{"formula": "tetragonal CdRb2GeSe4", "sg": "I-42m, no. 121", "xc": "hybrid DFT (HSE06)", "theoretical smallest direct gap [eV]": 2.986}
{"formula": "rhombohedral ordered CdS0.2Se0.6Te0.2", "sg": "R3m, no. 160", "xc": "B1WC", "theoretical smallest direct gap [eV]": 0.765}
{"formula": "zinc-blende AlP", "sg": "F-43m", "xc": "GLLB-SC", "theoretical smallest direct gap [eV]": 4.712, "experimental value": "smallest direct gap = 3.6 eV (298 K, at zone centre)"}
{"formula": "monoclinic ScHg2AgSe3S", "sg": "Cm, no. 8", "case": "with the lattice vectors of AgHg2GaSe3S", "xc": "DFT (r2SCAN)", "theoretical smallest direct gap [eV]": 1.233}